Computed values

DFT-r2SCAN run on amorphous mixed oxide of indium, gallium and zinc in the atomic proportions 2:2:1, O atom (bonded to 1 In, 1 Ga and 1 Zn; to 1 In and 2 Ga without the defect; 3.69 Å from the defect) at interstitial H (charge +1; as a hydroxyl; nearest metals In at 2.7 Å, Zn at 2.9 Å, In at 3.0 Å, Zn at 3.0 Å and In at 3.0 Å) (remark: not checked against measurements; a learned potential made the glass; includes a lasting rearrangement of the glass; without the cell's charged background, about 0.2 eV higher per unit of positive charge; with the core hole its sign may differ) finished: initial-state O 1s binding-energy shift (relative to its element's mean in the defect-free film) = -0.06 eV, initial-state O 1s binding-energy shift (relative to the same atom without the defect) = 0.19 eV
binary-encounter-Bethe (BEB) theory on G0W0 levels//ωB97X-D3(BJ) run on gaseous SbCl3(NHMe2), name: trichloro(dimethylamine)antimony (remark: not checked against measurements) finished: total electron-impact ionization cross section at 10 eV = 0.0849 Å², total electron-impact ionization cross section at 12 eV = 0.952 Å², total electron-impact ionization cross section at 15 eV = 4.02 Å², total electron-impact ionization cross section at 20 eV = 9.66 Å², total electron-impact ionization cross section at 30 eV = 17.3 Å², total electron-impact ionization cross section at 50 eV = 23.1 Å²
PBE0-D3(BJ)/SMD//B3LYP-D4 with 12 explicit outer waters run on aqueous deprotonation reaction [Y(C2H6O7P2)(H2O)6]⁺ → [Y(C2H5O7P2)(H2O)6] + H⁺, ligand, in any protonation state: 1-hydroxyethane-1,1-diphosphonate (remark: the same calculation in ωB97M-V/SMD missed its lab check; the method's mean absolute error on like measurements is 2.2 log units) finished: pKa at 25 °C = 3.9
DFT-r2SCAN run on H_i migration along the (10-12) twin boundary of WC-structure TaN (remark: not checked against measurements) finished: migration barrier (along [1-210]) = 0.65 eV, migration barrier (along [10-1-1]) = 2.50 eV, migration barrier in the easiest direction minus the bulk's = -1.49 eV, migration barrier in the easiest direction minus the bulk's, plus the segregation energy = -2.80 eV
LAK on r²SCAN geometries run on a-In-Ga-O (cation ratio In:Ga = 1:1), O atom (bonded to 2 In and 1 Ga; 2.68 Å from the defect) at interstitial H (charge -1; as H on metal; nearest metals Ga at 1.5 Å, Ga at 1.7 Å, Ga at 2.9 Å, In at 3.0 Å and In at 3.3 Å) (remark: such values missed their lab check; a learned potential made the glass; usually not the lowest form at this charge) finished: quadrupole coupling C_Q of ¹⁷O = 3.86 MHz
DFT-r2SCAN run on ZnO (zinc oxide), Ag-on-Zn substitution (Ag_{Zn}), q = -1 finished: distance from Ag to O (the nearest O) = 2.28 Å, distance from Ag to O (the 2nd to 4th nearest O) = 2.30 Å
HSE06-D3//r²SCAN+rVV10 run on atomic N adsorbed on bare GaSb(110), coverage 0.63 per nm² (remark: the same calculation in r2SCAN+rVV10 missed its lab check; a bond of the surface opens) finished: adsorption energy (negative if bound) = -3.25 eV, adsorption energy (against half a free N2 molecule) = 1.66 eV
transition-state theory with Eckart tunneling on ωB97M-V//ωB97X-D3(BJ) run on gas-phase formation of SiH3F and HF from SiH2F2 and H2 by protonolysis (remark: this method missed its lab check on rates) finished: log10 of the rate constant in cm³ molecule⁻¹ s⁻¹ (100 °C, high-pressure limit) = -45.7, log10 of the rate constant in cm³ molecule⁻¹ s⁻¹ (200 °C, high-pressure limit) = -38.6, log10 of the rate constant in cm³ molecule⁻¹ s⁻¹ (300 °C, high-pressure limit) = -33.9, log10 of the rate constant in cm³ molecule⁻¹ s⁻¹ (400 °C, high-pressure limit) = -30.6